Computed values

According to r2SCAN+rVV10, the reaction Ti(NMe2)4 → Ti(NMe2)3* + NMe2* (dissociative adsorption) on bare Si(100)-p(2×2), buckled-dimer reconstruction (1.18 nm² simulation cell) has a length of the new Ti-Si bond in the product of 2.56 Å and a length of the new N-Si bond in the product of 1.74 Å.